DFT (r2SCAN) predicts that the neutral C vacancy (VC) (site 2 of 2) in Nb₂CN (P3m1, trigonal) (32-atom supercell) has an average outward displacement of the defect's nearest neighbors of 0.077 Å and a maximum displacement of a host atom from its unrelaxed position of 0.111 Å.

DFT (r2SCAN) predicts that Ta₄NbMo₂C₇ (Cm, monoclinic) has a cell length a of 10.42 Å, a unit cell dimension b of 3.138 Å and a lattice parameter c of 9.419 Å.

r²SCAN+SOC predicts that the neutral Mo vacancy (VMo) (site 2 of 2) in Mo₂ZnO₄ (P1̄, triclinic) (relative to the pure elements, supercell of 42 atoms) (remark: doubtful: it includes the strain energy of another functional's geometry) has a defect formation enthalpy ΔH_f of 0.80 eV.

WC gives a neutral P-on-S antisite in NaPdPS4 (Fmmm) (28-atom cell) a M_tot per cell of 1 Bohr magnetons and a maximum atom-resolved spin moment of 0.522 Bohr magnetons.

hybrid DFT (HSE06) gives neutral Cu in an interstitial position (Cuᵢ) in GeSi₁₃ (R3, rhombohedral) (supercell of 28 atoms, under silicon-rich conditions) (remark: doubtful: it includes the strain energy of another functional's geometry) a defect formation enthalpy ΔH_f of 1.79 eV.

HSE06+D3(BJ) predicts that a P atom occupying a Se lattice site (PSe) (site 2 of 4) in HfSeTe (Pm, monoclinic) (sublattice concentration 1/8) has an average DOS within approximately ±0.4 eV of the Fermi level of 0.161 states/eV per atom.

DFT (r2SCAN) gives a (112̄0) slab of PdAg (P6̄m2, hexagonal) (d_slab = 5.6 Å) an average DOS within approximately ±0.2 eV of the Fermi level of 0.633 states/eV per atom.

DFT-PBEsol predicts that Cr₁₂Co₃Ru (Fm3̄, cubic) has an atomic volume of 11.2 Å^3/atom.

rev-vdW-DF2 predicts that Bi₄As₄Se₈Te₃S (Pm, monoclinic) (remark: doubtful: the gap is so narrow that the bands may be inverted) has an orientationally averaged effective hole mass (harmonic average) of 0.235 m_e.

PET-OMat-S (machine-learned potential) predicts that an I atom occupying a Se lattice site (ISe) (3-fold site) in a sheet of Bi₂Sb₂Se₃Te₃ (sublattice concentration 1/6) has a substitution energy of 0.02 eV.

HSEsol gives YSc2GaC (P4/mmm) an elastic stiffness coefficient c33 of 244.3 GPa, an elastic stiffness coefficient c44 of 76.49 GPa, a Poisson's ratio ν_H in the Hill approximation of 0.165, a longitudinal acoustic velocity (polycrystalline average) of 7.032 km/s, a transverse wave speed c_T in a polycrystalline solid of 4.454 km/s and a Debye temperature from elastic constants of 546.1 K.

WC gives the neutral O vacancy (Vac_{O}) (next to 1 Hf and 2 V) in V₄HfTiO₁₀ (Amm2, orthorhombic) (48-atom supercell) a theoretical occupied-unoccupied gap of 0.000 eV.

r²SCANh gives CaAgBi (Cmc21) a theoretical electronic band gap of 0.34 eV.

HISS gives a neutral O self-interstitial (Oᵢ) in CuMoO₄ (Cmcm, orthorhombic) (36-atom supercell) (remark: doubtful) a theoretical largest energy gap near the Fermi level of 4.306 eV.

r²SCAN+D3(BJ)-ATM predicts that a sheet of 2H-VSe2 (P63/mmc) (1 layer) has a total magnetic moment per atom of 0.33 μB/atom.

HSEsol gives a (110) slab of Ba₂MgBi₂ (Cmc2₁, orthorhombic) (d_slab = 9.6 Å) an EA of 2.12 eV.